Simulation summary

C1 N1 Ti4 (Cmmm, #65), (100) surface plane, 10.6 Å thick layer by DFT (PBEsol) -> work function 3.11 eV
ordered Ga0.5Al0.5P (R3m, #160), (11-20) surface plane, 9.7 Å thick layer by WC -> EA 4.42 eV
ordered CrSe0.5Te0.5 (P4mm, #99), 2D sheet, 2L by rev-vdW-DF2 -> maximum atom-resolved spin moment 0.373 Bohr magnetons
Hf1 N3 Zr2 (Pmmn, #59) by MACE-MPA-0 (machine-learned potential) (remark: without LO-TO splitting) -> highest Γ-point phonon frequency 478 cm-1
ordered GaTe0.25Se0.5S0.25 (P2/m, #10), 2D sheet, 1L by HSE06@PBE -> calculated VBM–CBM gap 2.18 eV
O1 Sn1, indium incorporated on the tin sublattice in a sheet, 25% In-doped by DFT (PBEsol) (remark: doubtful) -> density of states N(E) averaged over approximately EF ± 0.4 eV 0.355 states/eV per atom
Ag2 Pd1 (C2/m, #12), (100) surface plane, 12.7 Å thick layer by DFT (PBEsol) -> average nearest-neighbor distance 2.754 Å, slab thickness between the outermost nuclei 11.24 Å, separation of the closest pair of atoms 2.704 Å
ordered In0.5Ga0.5Se, 2D sheet by DFT (PBE) (remark: doubtful: it includes the strain energy of another functional's geometry) -> alloy formation energy referenced to the corresponding InSe and GaSe sheets 12.77 meV per atom
Mo1 W2 (Cmme, #67), (110) surface plane, 6.4 Å thick layer by DFT (PBE) -> work function 4.29 eV
Cu1 O1 (F-43m, #216), nitrogen incorporated on the oxygen sublattice, 25% N-doped by DFT (PBEsol) -> density of states N(E) averaged over approximately EF ± 0.4 eV 0.763 states/eV per atom
Cl1 Cs1 F1 H1 (Ima2, #46), (010) surface plane, 3.4 Å thick layer by DFT-LDA -> EA 1.71 eV
cinnabar-type HgSe, (10-10) surface plane, 9.8 Å thick layer by HSE06@PBE -> calculated VBM–CBM gap 1.94 eV [measured: bulk HgSe (F-43m): band gap = 0.0 eV (zero-gap material)]
Co2 Fe1 In2 Ni1 Zr4 (Amm2, #38) by PET-OMat-S (machine-learned potential) -> compression modulus 123 GPa
OsO3 (Pm-3m), Cl substituting for O, 1 in 24 by DFT (PBE) -> cell length a 3.749 Å, average bond length at the dopant site (2 nearest neighbors) 2.305 Å, ΔV_atom/V_atom -0.697 %
Mg2Pd3O8 (P63mc), neutral Mg vacancy (6-fold site), 26-atom cell by DFT (PBEsol) -> mean outward relaxation of the nearest neighbours around the defect 0.059 Å, maximum displacement of a host atom from its unrelaxed position 1.155 Å
In1 S1 (P-6m2, #187) by PBE+D3(BJ) -> cell length a 3.870 Å, lattice parameter c 16.00 Å, crystallographic density Dx 4.699 g/cm^3, average nearest-neighbor distance 2.528 Å, mean interlayer spacing ⟨d⟩ 8.002 Å [measured: In1 S1 (orthorhombic, Pnnm): density = 5.2 g/cm³ (298 K)]